Simulation summary

a-InGaZnO4, Ga atom (bonded to 6 O at 1.92 to 2.14 Å), non-defective cell, melt-quench realization 5 by HSE06 on r²SCAN geometries (remark: such values missed their lab check; a learned potential made the glass) => nuclear quadrupole coupling constant C_Q of ⁷¹Ga -9.0 MHz